Simulation summary

formula & case & method & remark & result \\
\hline
wurtzite CoO(0001) with 5.7 bridging OH per nm² (a model of cobalt's native oxide) & reaction HfCl4 → HfCl3* + Cl* at a full inhibitor layer of aniline (bound by aniline + OH* → C6H6N* + H2O; 3.6 per nm²), 1.40 nm² cell & rev-vdW-DF2//r²SCAN+rVV10 & not checked against measurements; other bonds change too; this method nearly closes the oxide's gap & reaction energy from the separated reactants to the adsorbed products -2.69 eV \\
CH$_3$Cl(a) → CH$_3$(a) + Cl(a) on RhAl(110)-Al/Rh & - & optB88-vdW//rev-vdW-DF2 & not checked against measurements & surface reaction energy ΔE, each adsorbate in its own cell -1.05 eV \\
OH-terminated amorphous Al$_2$O$_3$ (7.2 OH nm⁻²) & reaction [C4H10O3P]* + Mo(cht)(CO)3 → [C4H10O3P]Mo(cht)(CO)2* + CO (Mo(cht)(CO)3 = tricarbonyl(cycloheptatriene)molybdenum) at a full inhibitor layer of butylphosphonic acid (bound by BuPO3H2 + OH* → PC4H10O3* + H2O; 5.4 per nm²), less one molecule per cell,, supercell area of 1.11 nm² & ωB97M-V//r²SCAN+rVV10 & not checked against measurements; one patch of a glass that a learned potential made; the reference layer relaxed to a lower form; the slab has a lower form & reaction energy from the separated reactants to the adsorbed products 0.89 eV \\
H-covered Si(110) surface, apart from the reacting sites & reaction Cl* + H* → HCl(g) (recombinative desorption) at two bonded surface atoms (Si-Cl and Si-H), surface supercell of 1.25 nm² & HSE06-D3(BJ)//r²SCAN+rVV10 with a ωB97M-V cluster correction & not checked against measurements & ΔE$_{rxn}$ (separated products) 3.14 eV; reaction energy with products still adsorbed 2.81 eV; energy required to desorb the gaseous product 0.33 eV \\